formula; space group; method; result
sodium bismuth oxide Na4Bi2O5; P-3m1; r²SCAN; magnetic moment 0.00 μ_B/atom
Hf-Nb-Co compound HfNbCo2; Fm-3m; r²SCAN; "ρ_calc 10.61 g/cm³; cohesive energy 5.80 eV per atom; D(EF) 0.827 per eV per atom"
Mg-Ta-Pt compound Mg2TaPt3; P4/mmm; the learned potential PET-MAD, at its own relaxed structure and not DFT's; "MLIP-relaxed volume 15.77 Å³/atom; E_f (MLIP) -0.826 eV per atom; machine-learning force field (MLFF) energy above rival phases 14 meV per atom"
CrTiO2(OH)3; Cm; r²SCAN+rVV10; cell volume per atom 9.0 Å³/atom